## B1 MgS, (110) surface, 7.3 Å slab
DFT-PBEsol results
electron affinity: 3.43 eV